According to RPBE on r2SCAN geometries, vacancy-mediated sodium diffusion in hexagonal HfB2 (P6/mmm, No. 191) (substituting for Hf, as a complex with a vacant Hf site) (remark: not checked against measurements; activation energies built on it missed their lab check) has an in-plane migration barrier, (001) plane of 5.27 eV, an upper limit on the migration energy for diffusion in all three dimensions of 8.55 eV and an E_saddle,max (solute hops) − E_min (solute–vacancy pair) of 2.20 eV.
At the PBEsol on HSE06 geometries level, a Sb_Ga center in zinc-blende GaP (charge -1, spin 1/2, about C3v symmetry, nucleus: P with 3 Ga at 2.32 to 2.35 Å and 1 Sb at 2.59 Å, 2.59 Å from the atom with the most spin, mean of 3 alike) shows a Voronoi spin population of the atom of 0.052 electrons.
At the RPBE//rev-vdW-DF2 level, the reaction Zr(N(CH3)2)4(g) + 2 SiH4(g) → ZrSi2(s) + 4 CH3NCH2(g) + 6 H2(g) (remark: this method missed its lab check, putting depositions too far uphill) shows a reaction energy (electronic) of 3.75 eV, a Gibbs free energy of reaction at 200 °C and 1 bar partial pressure of each gas of -1.24 eV, a Gibbs free energy of reaction at 300 °C and 1 bar partial pressure of each gas of -2.12 eV and a Gibbs free energy of reaction at 400 °C and 1 bar partial pressure of each gas of -3.01 eV.
According to rev-vdW-DF2, SiCl3I on the mixed silicon/titanium-terminated Ti5Si3 (0001) surface (remark: this method missed its lab check; the program warned about an electronic state) has an adsorption energy E_ads (negative = bound) of -2.61 eV and an E_form using HCl, SiH4, HI and H2 gases as references of -5.61 eV.
At the DD-PBE0 on HSE06 geometries level, a Cd_Si center in 4H-SiC (4H polytype, charge +1, spin 3/2, on the hexagonal site of Si, about C3v symmetry, nucleus: Si with 4 C at 1.86 to 1.88 Å, 1.86 Å from the atom with the most spin, mean of 3 alike, the higher in isotropic coupling's size of 2 such) shows a Voronoi spin population of the atom of 0.008 electrons.
According to RPBE//rev-vdW-DF2, the reaction Ru(CH2CHCHCH2)(CO)3(g) + 3/8 (CH3)3CNH2(g) → Ru(s) + 11/8 CH2CHCHCH2(g) + 3/8 CH3CCH(g) + 3/2 CO2(g) + 3/8 HCN(g) (remark: this method missed its lab check, putting depositions too far uphill) has a reaction energy (electronic) of 1.03 eV, a Gibbs free energy of reaction at 200 °C and 1 bar partial pressure of each gas of -0.63 eV, a Gibbs free energy of reaction at 300 °C and 1 bar partial pressure of each gas of -0.95 eV and a Gibbs free energy of reaction at 400 °C and 1 bar partial pressure of each gas of -1.27 eV.
At the PBEsol with a finer k-mesh on r2SCAN+rVV10 geometries level, FE Hf0.5Zr0.5O2(111) (Pca2_1) between (111)-oriented rhodium plates with no voltage across them (6 cation planes thick, ordered alloy, fcc Rh strained to fit the film, abrupt single-domain model, polarization counted from cubic fluorite, with 1/2 N added for each outermost cation at its top interface) (remark: not checked against measurements) shows a ΔE (Pup state minus P_down state) of -0.22 J m⁻².
At the ωB97M-V/C-PCM//B3LYP-D4 level, the aqueous cleavage of the Si-N bond of Si(OSiH3)3-NHSiH3 (a cluster model of silicon oxynitride) by water (helped by NH3) (3 further explicit waters, etchant at 1 mol/L, associative path) (remark: this method missed its lab check; in ωB97M-V/SMD it lies below a neighboring minimum, so is no barrier from that side) shows a ΔG‡(TS2, H transfer) measured from the separated reactants at 25 °C of 55.6 kJ mol⁻¹.
According to r2SCAN+rVV10, a shorted capacitor of wurtzite AlN (0001) between Pd(001) electrodes (8 cation planes thick, fcc Pd strained to fit the film, abrupt single-domain model) (remark: not checked against measurements) has a Pz(film center)/Pz(bulk) of 99 %.
At the rev-vdW-DF2 level, Al(EtCp) adsorbed on Al-terminated NiAl(100) (remark: this method missed its lab check; an adsorbate's ring lies on the surface, and has nearly left its metal) shows an adsorption energy E_ads (negative = bound) of -2.63 eV and an E_f [reference phases: Al(s), CH4(g), H2(g)] of 5.22 eV.
At the HSE06 hybrid DFT level, near-interfacial V_O (H added) in GeO2/Ge(001) (distance from interface 1 into the amorphous GeO2: 0.4 Å) (remark: one site in one model; not checked against measurements) shows a H binding energy at fixed charge state q = +1 (free-atom reference, positive = bound) of 3.09 eV and an energy gained on binding a free hydrogen atom when the Fermi level lies at the valence band maximum of germanium of 2.67 eV.
According to PBEsol ΔSCF on HSE06 geometries, a Si atom (bonded to 1 P at 2.29 Å and 3 Si at 2.33 to 2.36 Å; bonded to the added P; 2.5 Å into the Si from the interface) at a Si dangling bond (backed by two Si and one O) with P in place of the Si (charge 0; 1.1 Å into the Si from the interface) in a stack of SiO2 on Si(001) (remark: atoms' shifts narrowly missed their lab check; one small model of the interface; the frozen core made Si's shifts 12% too large in test molecules) has a Si 2p binding energy shift with respect to the average in the interior of defect-free silicon of -0.04 eV, a ΔE_init(Si 2p) relative to the mean binding energy inside the defect-free Si of -0.14 eV and a Si 2p final-state shift, referenced to the mean peak position in the interior of the pristine Si of 0.10 eV.
According to r2SCAN with semicore states, an O atom (bonded to 2 In and 2 Zn at 2.00 to 2.17 Å) in amorphous In-Zn oxide (In:Zn = 1:1) (defect-free, quenched sample 7) (remark: such values missed their lab check; a learned potential made the glass) has a NQCC C_Q for ¹⁷O of -2.46 MHz.
At the r2SCAN ΔSCF level, an O atom (neighbours Ga at 1.83 Å (which has 4 O), Zn at 1.88 Å (4 O), Zn at 1.92 Å (4 O); 3.75 Å from the defect) at an O vacancy (charge +2; the missing O was bonded to 1 Ga and 2 Zn; nearest metals Zn at 2.4 Å, Ga at 2.4 Å, Zn at 3.0 Å, Zn at 3.2 Å and Zn at 3.5 Å) in amorphous oxide of Ga and Zn in the atomic ratio 1:2 (remark: not checked against measurements; a learned potential made the glass; without the cell's charged background, about 0.2 eV higher per unit of positive charge) shows an O 1s core-level binding energy shift relative to the O average in the defect-free film of -0.48 eV.
At the harmonic transition-state theory on r2SCAN+rVV10//rev-vdW-DF2 level, the loss of one H atom from adsorbed CH3C(CH3)OH to the Pt(111) surface, leaving CH3C(CH3)O* and H* (remark: the same calculation in rev-vdW-DF2 missed its lab check on barriers) shows a log10 kf(200 °C) in s⁻¹ of 6.0, a log10 kf(300 °C) in s⁻¹ of 7.1, a log10 kf(400 °C) in s⁻¹ of 7.9 and a log10 of the site-normalized backward rate constant in s⁻¹ at unit coverages, 300 °C of 5.5.
At the HSE06 on r2SCAN geometries level, an In atom (bonded to 6 O; 2.71 Å from the defect) at interstitial H (charge -1; as a hydroxyl; nearest metals Ga at 2.4 Å, In at 2.7 Å, Ga at 2.8 Å, Ga at 3.0 Å and Ga at 3.0 Å) in a-In–Ga–Zn–O with cation ratio In:Ga:Zn = 3:2:1 (remark: such values missed their lab check, which had only other elements; a learned potential made the glass; metals trap two of the electrons, and in HSE06 such forms are almost never as stable as charge +1) shows a ¹¹⁵In NMR quadrupolar coupling parameter C_Q of -248 MHz.